* Co2ZnGa5 (P42/m): r2SCAN nearest neighbours (Co–Ga) 2.31 Å, nearest neighbours (Co–Zn) 2.40 Å